First-principles data

SevenNet-l3i5 (machine-learned potential) predicts that calcium rhodium selenide (CaRhSe₃) [Cmcm] has a formation energy of -0.9 eV per atom.

vdW-DF2 predicts that BaCaIn2Bi4 [Imma] (remark: doubtful: it includes the strain energy of another functional's geometry) has a formation energy of -0.3 eV per atom.

PBEsol predicts that PtSbSe [P3m1] has a formation energy of -0.4 eV per atom.

HSE06 gives Hg₃S₂Se [R3m] (remark: doubtful: it includes the strain energy of another functional's geometry) a formation energy of -0.3 eV per atom.